Calculated properties

compound; case; method; remark; result
formation of RhH(SiH3)2(PF3)3 from RhH(PF3)3 and Si2H6 by gas-phase oxidative addition; -; ωB97X-D3(BJ); -; "ΔS‡ (298 K, 1 bar, singlet path, vs. separated reactants) -172.0 J/(mol K); vibrational zero-point component of Δ‡H on the singlet PES referenced to the separated reactants 5.9 kJ/mol"
Si; substitutional S dopant neighboring a substitutional S dopant, charge +1, spin 1/2, about D3d symmetry, nucleus: Si with 4 Si at 2.35 to 2.37 Å, 5.91 Å from the atom with the most spin, mean of 12 alike; r²SCAN on HSE06 geometries; "probably depends on the cell's size; sensitive to the k-mesh"; local spin population from Voronoi analysis 0.006 electrons